Simulation summary

r2SCAN run on Mg2SeTe (space group P3m1), -1.5% biaxial strain in (0001), no Poisson relaxation finished: energy relative to the unstrained cell = 4.321 meV/atom, mean in-plane stress, positive in tension = -1.580 GPa